Simulation summary

## SrCo2As2 (I4/mmm)
r2SCAN+rVV10 results
volume: 18 Å³ per atom

## Nb3W5 (P-4m2)
HISS results
volume: 17 Å³ per atom

## Al3CuNiRu (P4mm)
r2SCAN+rVV10 results
volume: 13 Å³ per atom

## Hg3CdMgS5 (R3m), biaxially strained by -1.5% in the (10-10) plane
PET-MAD-S 1.6 (machine-learned potential) results
volume: 25 Å³ per atom